Calculated properties

Within LAK on r²SCAN geometries, an O atom (bonded to 1 Ga and 2 Zn at 1.83 to 1.88 Å) in reduced-density amorphous InGaZnO4 (ρ = 5.53 g cm⁻³) (defect-free, melt-quenched sample 4) (remark: such values missed their lab check; a learned potential made the glass) is found to have a nuclear quadrupole coupling constant C_Q of ¹⁷O of 3.39 MHz.

An O atom (bonded to 3 In at 2.04 to 2.09 Å) in amorphous oxide with a metal composition of In:Ga:Zn = 10:1:1 (defect-free, melt-quenched sample 4) was studied in r²SCAN with semicore states (remark: such values missed their lab check; a learned potential made the glass; the sign means little, as η is near 1), where its nuclear quadrupole coupling constant C_Q of ¹⁷O equals 2.05 MHz.

Within HSE06 on r²SCAN geometries, an O atom (bonded to 2 In and 2 Zn; 3.28 Å from the defect) at interstitial H (charge +1; as a hydroxyl; nearest metals In at 2.6 Å, In at 2.7 Å, In at 2.7 Å, Zn at 2.9 Å and Ga at 3.0 Å) in amorphous oxide with a metal composition of In:Ga:Zn = 3:1:2 (remark: such values missed their lab check; a learned potential made the glass; the structure isn't a minimum in HSE06; the sign means little, as η is near 1) is found to have a nuclear quadrupole coupling constant C_Q of ¹⁷O of -1.69 MHz.

An O atom (bonded to 3 In; to 4 In without the defect; 3.79 Å from the defect) at an O vacancy (charge +2; the missing O was bonded to 2 In and 2 Zn; nearest metals Zn at 2.0 Å, In at 2.4 Å, In at 2.4 Å, Zn at 3.0 Å and Ga at 3.4 Å) in amorphous oxide with a metal composition of In:Ga:Zn = 1:1:2 was studied in HSE06 on r²SCAN geometries (remark: such values missed their lab check; a learned potential made the glass; includes a lasting rearrangement of the glass), where its nuclear quadrupole coupling constant C_Q of ¹⁷O equals 4.84 MHz.